First-principles data

[transition-state theory on ωB97M-V//r²SCAN+rVV10] amorphous SiO₂ with 4.1 OH/nm², bis(ethylcyclopentadienyl)ruthenium adsorbed on a full inhibitor layer of (3-aminopropyl)triethoxysilane (bound by APTES + H* → SiC7H18NO2* + C2H6O; 1.4 per nm²), 1.45 nm² of surface per supercell (remark: not checked against measurements; one patch of a glass that a learned potential made; the slab has a lower form; with estimated vibrations): Arrhenius activation energy of molecular desorption (250 °C) = 0.87 eV, log10 of the rate constant of molecular desorption in s⁻¹ (150 °C) = 7.8, log10 of the rate constant of molecular desorption in s⁻¹ (250 °C) = 9.8, log10 of the rate constant of molecular desorption in s⁻¹ (350 °C) = 11.2
[transition-state theory on HSE06-D3(BJ)//r²SCAN+rVV10] β-Si3N4(0001) with 6.0 OH and 6.0 NH per nm², bis(cyclopentadienyl)ruthenium adsorbed, 1.50 nm² cell (remark: not checked against measurements; the slab has a lower form): Arrhenius activation energy of molecular desorption (250 °C) = 0.59 eV, log10 of the rate constant of molecular desorption in s⁻¹ (150 °C) = 9.7, log10 of the rate constant of molecular desorption in s⁻¹ (250 °C) = 11.0, log10 of the rate constant of molecular desorption in s⁻¹ (350 °C) = 11.9, log10 of the rate constant of molecular desorption in s⁻¹ (450 °C) = 12.6